At the PBEsol+DMFT level, a S-on-N substitution (SN) (site 1 of 5) in Hf4Cr3C2N5 (space group R3m, #160) (6.67% S substitution) (remark: doubtful: the cells may differ in a second way, such as a distortion that only some of them made, so their differences needn't come from the stated change) shows a maximum PM-phase persistent d-shell moment of 2.650 Bohr magnetons and a highest instantaneous on-site magnetic moment of the d electrons of 3.034 Bohr magnetons. At the PBEsol+DMFT level, a neutral Co vacancy in CoCuIn2 (space group P4/mmm) (32-atom cell) shows a maximum PM-phase persistent d-shell moment of 0.610 Bohr magnetons and a highest instantaneous on-site magnetic moment of the d electrons of 1.465 Bohr magnetons. At the PBEsol+DMFT level, a F-on-O substitution (FO) (4-fold site) in pyrochlore manganese pyroantimonate (on 1 of 28 sublattice sites) (remark: not the ground state) shows a maximum PM-phase persistent d-shell moment of 4.908 Bohr magnetons and a highest instantaneous on-site magnetic moment of the d electrons of 4.917 Bohr magnetons. At the PBEsol+DMFT level, K2MnH6 (space group Fm-3m) shows a maximum PM-phase persistent d-shell moment of 3.263 Bohr magnetons and a highest instantaneous on-site magnetic moment of the d electrons of 3.421 Bohr magnetons. At the PBEsol+DMFT level, MgNiO2 (space group Pmmm) shows a maximum PM-phase persistent d-shell moment of 1.877 Bohr magnetons and a highest instantaneous on-site magnetic moment of the d electrons of 1.907 Bohr magnetons. According to PBEsol+DMFT, CsKNiC4N4 (space group C2/c) has a maximum PM-phase persistent d-shell moment of 0.027 Bohr magnetons and a highest instantaneous on-site magnetic moment of the d electrons of 0.916 Bohr magnetons. At the PBEsol+DMFT level, an Ag-on-Pt substitution (AgPt) (next to 4 Mn and 8 Pt) in YMnPt6 (space group P4/mmm, #123) (on 1 of 24 sublattice sites) shows a maximum PM-phase persistent d-shell moment of 4.081 Bohr magnetons and a highest instantaneous on-site magnetic moment of the d electrons of 4.168 Bohr magnetons. According to PBEsol+DMFT, a N-on-O substitution (NO) (next to 6 Ba) in Ba3NiO5 (space group I4/mcm, #140) (on 1 of 20 sublattice sites) has a maximum PM-phase persistent d-shell moment of 2.156 Bohr magnetons and a highest instantaneous on-site magnetic moment of the d electrons of 2.280 Bohr magnetons. At the PBEsol+DMFT level, a (010) slab of FeCo2B (thickness of about 10 Å, with substitution of the outermost Co by Ni) shows a maximum PM-phase persistent d-shell moment of 1.971 Bohr magnetons and a highest instantaneous on-site magnetic moment of the d electrons of 2.416 Bohr magnetons. According to PBEsol+DMFT, Mo substituting for Cr in CrRh2Sb (space group I4/mmm) (1 in 8) has a maximum PM-phase persistent d-shell moment of 3.900 Bohr magnetons and a highest instantaneous on-site magnetic moment of the d electrons of 4.059 Bohr magnetons. According to PBEsol+DMFT, the (001) surface of HfMn4As2 (space group P42/mnm) (9.4 Å film) has a maximum PM-phase persistent d-shell moment of 2.835 Bohr magnetons and a highest instantaneous on-site magnetic moment of the d electrons of 3.177 Bohr magnetons. According to PBEsol+DMFT, AgCoCl3 (space group Cmc2_1, #36) (remark: not the ground state) has a maximum PM-phase persistent d-shell moment of 2.888 Bohr magnetons and a highest instantaneous on-site magnetic moment of the d electrons of 2.908 Bohr magnetons. At the PBEsol+DMFT level, a ScMnRh2(110) slab (space group Fm-3m, #225) (6.5 Å thick film) shows a maximum PM-phase persistent d-shell moment of 4.027 Bohr magnetons and a highest instantaneous on-site magnetic moment of the d electrons of 4.115 Bohr magnetons. According to PBEsol+DMFT, Zr6Ru5Pd (space group Immm) has a maximum PM-phase persistent d-shell moment of 0.075 Bohr magnetons, a highest instantaneous on-site magnetic moment of the d electrons of 1.475 Bohr magnetons and a quasiparticle mass enhancement of 1.065. According to PBEsol+DMFT, Al substituting for Ni in BaNi2As2O8 (space group R-3) (1 in 8) has a maximum PM-phase persistent d-shell moment of 1.888 Bohr magnetons and a highest instantaneous on-site magnetic moment of the d electrons of 1.919 Bohr magnetons. At the PBEsol+DMFT level, lanthanum iron garnet (La3Fe5O12) shows a maximum PM-phase persistent d-shell moment of 4.731 Bohr magnetons and a highest instantaneous on-site magnetic moment of the d electrons of 4.756 Bohr magnetons.